DFT results

When Na<sub>2</sub>Ni<sub>2</sub>PaS<sub>4</sub> (C2/m, #12) is calculated with HSE06, the max abs(m) in Ni atomic spheres is 0.59 μB.